According to r2SCAN+rVV10, a gain peak (mostly the Mo-N stretch of N bonded to Mo and Si) in the infrared difference spectrum (after less before, reacting groups only, field normal to the surface, 20 cm-1 line width) of the step N-MoF5* + N2H4 → N-MoF4(NHNH2)* + HF (earlier: MoF6 binds at N-H and loses F as HF; one surface proton had also moved) on β-Si3N4(0001) with 6.0 NH2 and 6.0 NH per nm² (1.5 nm² cell) (remark: such values missed their lab check in r2SCAN+rVV10; the product may have lower forms) has a harmonic wavenumber of 1091 1/cm. According to rev-vdW-DF2, the band of the C-B stretch of BH2 bonded to C and Si (mixed with the Si-C stretch of C bonded to B and three Si; one mode per cell) at the reacting site after the step BH3(g) → BH2* + H* (at the two atoms of one dimer (bare Si and bare C)) on clean (2 × 1) Si(001) surface (supercell cross-section 2.4 nm²) (remark: the product may have lower forms) has a harmonic wavenumber of 1015 1/cm. At the rev-vdW-DF2 level, the band of the torsion of OH bonded to Si (2 modes per cell) at the reacting site after the step O-H* + MoO2Cl2 → O-MoO2Cl* + HCl on Si0.5Ge0.5(100) with OH bonded to each dimer's Si and H bonded to its Ge, alternating from side to side along the dimer row (supercell cross-section 1.2 nm²) (remark: one random arrangement of the alloy; the product may have lower forms) shows an intensity-weighted band centre (harmonic) of 433 1/cm. At the GGA-PBEsol level, the band of the Si-O stretch of OH bonded to Si (mixed with the motion of the slab's own bonds; bend of OH bonded to Si; the higher in wavenumber of 2 such; 6 modes per cell) at the reacting site after the step Hf-O-H* + ZrCl4 → Hf-O-ZrCl3* + HCl (earlier: HfCl4 binds at O-H and loses Cl as HCl, then H2O replaces the grafted group's Cl with OH, releasing HCl (three times)) on α-cristobalite SiO2(101) with a single-silanol density of 4.9 nm⁻² (supercell cross-section 1.6 nm²) (remark: such values missed their lab check in r2SCAN+rVV10; the product may have lower forms) shows an intensity-weighted band centre (harmonic) of 962 1/cm. According to r2SCAN+rVV10, the band of the W-F stretch of F bonded to W (the highest in wavenumber of 3 such; one mode per cell) at the reacting site before the step O-WF5* + H2O → O-WF4(OH)* + HF (earlier: WF6 binds at O-H and loses F as HF) on amorphous InGaZnO4 with 6.9 OH per nm² (1.2 nm² cell) (remark: such values missed their lab check in r2SCAN+rVV10; one small patch, and a learned potential made the glass) has a harmonic wavenumber of 685 1/cm and a harmonic frequency with H replaced by D of 686 1/cm. At the GGA-PBEsol level, the band of the C-C stretch of CH bonded to two C and Ru (the lower in wavenumber of 2 such; 2 modes per cell) at the reacting site after the step RuCp2 → C10H9Ru* + H* (RuCp2 dissociates at a C-H bond of a ring) on Ir(111), with a quarter layer of O in fcc hollows (2×2) (1.0 nm² cell) (remark: such values missed their lab check in r2SCAN+rVV10; the product may have lower forms) shows an intensity-weighted band centre (harmonic) of 1120 1/cm. According to r2SCAN+rVV10, the band of the umbrella of CH3 bonded to Si (2 modes per cell) at the reacting site after the step SiMe2(NMe2)2 → SiMe2(NMe2)* + NMe2* on clean (-111) facet of m-HfO2 (supercell cross-section 1.3 nm²) (remark: such values missed their lab check in r2SCAN+rVV10; the product may have lower forms) has an intensity-weighted band centre (harmonic) of 1274 1/cm and a harmonic frequency with H replaced by D of 1015 1/cm. According to GGA-PBEsol, the band of the rock of SiH2 bonded to C and Ge (mixed with the rock of CH3 bonded to Si; one mode per cell) at the reacting site after the step SiH3CH3(g) → SiH2CH3* + H* (at the two atoms of one dimer (bare Ge and bare Ge)) on clean (2 × 1) Ge(001) surface (supercell cross-section 2.6 nm²) (remark: the product may have lower forms) has a harmonic wavenumber of 413 1/cm. According to RPBE at r2SCAN's lattice, As on N's site next to Be on Ga's site in wurtzite GaN (P63mc) (charge 0, Cs symmetry, local vibrational mode: the highest of 2, in a phonon gap) (remark: its lab check passed, but had no case like this) has a harmonic wavenumber of 413 1/cm. At the r2SCAN+rVV10 level, the band of the antisymmetric deformation of CH3 bonded to C (2 modes per cell) at the reacting site after the step Pt(MeCp)Me3 → Pt(MeCp)Me2* + Me* on bare (110)-oriented Mo (supercell cross-section 1.1 nm²) (remark: such values missed their lab check in r2SCAN+rVV10; other bonds also changed, which the equation doesn't show; the product may have lower forms) shows an intensity-weighted band centre (harmonic) of 1461 1/cm and a harmonic frequency with H replaced by D of 1050 1/cm. At the r²SCAN level, S on As's site next to interstitial H in zinc-blende GaAs (F-43m) (charge 0, C3v symmetry, local vibrational mode: the 2nd highest of 4, a bend or wag of H across its bond to Ga, 2-fold degenerate) shows a harmonic wavenumber of 754 1/cm, a harmonic vibrational frequency (64-site supercell, single k-point) of 783 1/cm and a harmonic frequency with the defect's H replaced by D of 536 1/cm. According to r²SCAN, C on O's site next to Ga on Zr's site in monoclinic ZrO2 (P21/c) (charge +1, at a 3-fold site of O, C1 symmetry, local vibrational mode: the highest of 2) (remark: its lab check passed, but had no case like this; the structure may be metastable in r2SCAN) has a harmonic wavenumber of 1013 1/cm and an ω_harm (¹²C → ¹³C at the defect's C) of 987 1/cm. According to rev-vdW-DF2, the band of the antisymmetric N-C stretch of CH3 bonded to N (mixed with the rock of CH3 bonded to N; 3 modes per cell) at the reacting site after the step O-H* + Hf(NMe2)4 → O-Hf(NMe2)3* + HNMe2 on OH-terminated 4H-SiC(0001) (one OH per surface Si atom) (supercell cross-section 1.0 nm²) (remark: an idealized termination; the product may have lower forms) has an intensity-weighted band centre (harmonic) of 1137 1/cm. According to HSE06 at r2SCAN's lattice, an O monovacancy next to B incorporated on the Si sublattice in HfSiO4 (#141) (charge +1, Cs symmetry, local vibrational mode: the 3rd highest of 3, in a phonon gap) (remark: its lab check passed, but had no case like this) has a harmonic wavenumber of 742 1/cm. At the PBEsol at r2SCAN's lattice level, Si on Ga's site next to interstitial O in beta-Ga2O3 (C2/m) (charge -1, at a 4-fold site of Ga, C1 symmetry, local vibrational mode: the highest of 3) (remark: its lab check passed, but had no case like this; the structure may be metastable in r2SCAN) shows a harmonic wavenumber of 903 1/cm. According to PBEsol at r2SCAN's lattice, an O self-interstitial next to Hf incorporated on the Y sublattice in cubic Y2O3 (#206) (charge -2, C1 symmetry, local vibrational mode: the highest of 3, mainly a stretch of Hf-O) (remark: its lab check passed, but had no case like this) has a harmonic wavenumber of 659 1/cm.